When Ni7Ge2Si2 (P3m1) is calculated with SevenNet-l3i5 (machine-learned potential), the ΔHf is -0.37 eV/atom. We ran LDA on Ge3Si2Sn (P3m1, #156) (remark: doubtful: it includes the strain energy of another functional's geometry) and found that its ΔHf is 0.10 eV/atom. When Ge2InSbTe5 (Cm, #8) is calculated with rSCAN (remark: doubtful: it includes the strain energy of another functional's geometry), the ΔHf is -0.12 eV/atom. We ran PET-MAD-S 1.6 (machine-learned potential) on Ge2Sb4Se3Te5 (R3m) (remark: doubtful: it includes the strain energy of another functional's geometry) and found that its ΔHf is -0.14 eV/atom. We ran r²SCAN+rVV10 on AlN6Sc5 (C2/m, #12) (remark: doubtful: it includes the strain energy of another functional's geometry) and found that its ΔHf is -2.10 eV/atom. When O4Pd2V (P42/mbc, #135) is calculated with PBE+U, the ΔHf is -1.19 eV/atom. When C4Ge2Ta3Zr3 (P3m1, #156) is calculated with PET-OMat-S (machine-learned potential) (remark: doubtful: it includes the strain energy of another functional's geometry), the ΔHf is -0.05 eV/atom. We ran revTPSS on ordered Sn0.5Ge0.5Sb2S4 (Cm, #8) (remark: doubtful: it includes the strain energy of another functional's geometry) and found that its ΔHf is -0.23 eV/atom. When ordered AlSe0.75S0.25 (P3m1, #156) is calculated with PBE+D3(BJ), the ΔHf is -0.71 eV/atom. We ran GGA-PBE on HfNiPb5 (P4/mmm, #123) and found that its ΔHf is 0.23 eV/atom. When Se6Te2V3Zr (Pm, #6) is calculated with PBE+D3(BJ), the ΔHf is -0.72 eV/atom. We ran GGA-PBE on CuIn2LiTe4 (I-4, #82) and found that its ΔHf is -0.45 eV/atom. We ran r²SCAN on lithium niobate (C2/c, #15) and found that its ΔHf is -2.80 eV/atom. Experimentally, LiNbO3 (hexagonal, R3c) has a formation enthalpy of -1365.2 kJ/mol (298 K). We ran SevenNet-l3i5 (machine-learned potential) on PdTiN2 (P63/mmc) (remark: doubtful: it relaxed to a cell whose proportions differ from the given one's by over 8%) and found that its ΔHf is -0.24 eV/atom. When Co3Cu5Ru2 (P-6m2, #187) is calculated with GGA-PBE, the ΔHf is 0.10 eV/atom. We ran PBE+U on Cr2Sn2O7 (I41/amd) and found that its ΔHf is -1.83 eV/atom. We ran PBE+U on Rb2VI6O18 (P-1) and found that its ΔHf is -1.22 eV/atom. When GaIMnSe2 (P2/m, #10) is calculated with PET-OMat-S (machine-learned potential), the ΔHf is -0.26 eV/atom. When Ag3In4 (I4/mmm, #139) is calculated with PBEsol+SOC (remark: doubtful: it includes the strain energy of another functional's geometry), the ΔHf is 0.01 eV/atom. When antiperovskite AlCSc3 (Pm-3m, #221) is calculated with r²SCAN (remark: doubtful: it includes the strain energy of another functional's geometry), the ΔHf is -0.74 eV/atom. When Co2NiSn6 (P-3m1, #164) is calculated with LDA, the ΔHf is -0.20 eV/atom. We ran TPSS on zinc-blende gallium arsenide and found that its ΔHf is -0.34 eV/atom. Experimentally, it has a formation enthalpy of -17.7 kcal/mol (298 K). We ran LDA on Ti3SiSe8 (C2/m) and found that its ΔHf is -0.84 eV/atom. We ran GGA-PBEsol on ordered ZnS0.2Se0.4Te0.4 (Imm2, #44) and found that its ΔHf is -0.55 eV/atom. When CrN2Ta2W (P4mm, #99) is calculated with PET-OMat-S (machine-learned potential), the ΔHf is -0.75 eV/atom. We ran PET-OMAD-S (machine-learned potential) on ClCsCuI (P4/mmm, #123) and found that its ΔHf is -0.47 eV/atom. We ran GGA-PBE on ordered Ti0.25Zr0.75O2 (I4/mmm, #139) and found that its ΔHf is -3.17 eV/atom. When NaLiNb2O6 (R3) is calculated with MACE-MPA-0+D3(BJ) (machine-learned potential), the ΔHf is -2.63 eV/atom. We ran PET-OMat-S (machine-learned potential) on Co2NiTe4 (Fd-3m, #227) and found that its ΔHf is -0.21 eV/atom. We ran GGA-PBEsol on ordered Sc0.6Al0.4N (Immm, #71) and found that its ΔHf is -1.71 eV/atom. We ran r²SCAN+rVV10 on ReSTe (P-6m2, #187) (remark: doubtful: it includes the strain energy of another functional's geometry) and found that its ΔHf is -0.04 eV/atom. We ran RPBE on CdHg2Te3 (Imm2) and found that its ΔHf is -0.36 eV/atom.